Computed values

formula	space group	system	functional	remark	result
Ta-doped InGaZnO4 (R3m, 11.1% of Ga sites substituted, 1.4×10²¹ cm⁻³)	-	crystalline, Ga and Zn in distinct layers, ordered neutral dopants, lattice constants fixed at pristine r2SCAN values, dopant site symmetry m, SOC neglected	HSE06 on r2SCAN geometries	not checked against measurements; another form is close in energy, and other methods may prefer it	band velocity relative to the undoped band's (corrected for the array's band folding, at the Fermi surface) 1.02; spectral weight kept by the unfolded band (at the Fermi surface) 95 %; share of the band on Ta (at the Fermi surface) 2.1 %; share of the band on the replaced atom before doping (at the Fermi surface) 2.1 %
niobium disilicide	P6222	silver diffusion via vacancies, Nb-site substitutional–vacancy pair, vacancy also on the Nb site	PBEsol on r2SCAN geometries	not checked against measurements	solute-vacancy binding energy (positive if they attract) 0.13 eV
RuAl	Pm-3m	Sb migration by the vacancy mechanism, starting from Sb on Ru's site and a vacancy of Ru, whose lowest pair has Sb moved to Al's site, rich limits set by the pure elements or spontaneous vacancies, ignoring other compounds	optB86b-vdW on r2SCAN geometries	the same calculation in r2SCAN missed its lab check; may not be converged with the cell's size; an upper bound; diffusion in real samples may be far faster	activation energy of diffusion with equilibrium vacancies (Ru-rich) 3.91 eV; activation energy of diffusion with equilibrium vacancies (Al-rich) 2.65 eV
wurtzite ZnO alloyed with Ca at 25% of the cation sites	-	(0001) film, +3% epitaxial strain, one Zn36Ca12O48 SQS supercell	r2SCAN+rVV10	-	volume per cation site 25.95 Å³; c/a ratio 1.432; mean internal parameter u 0.4170; mean in-plane stress (positive if tensile) 4.2 GPa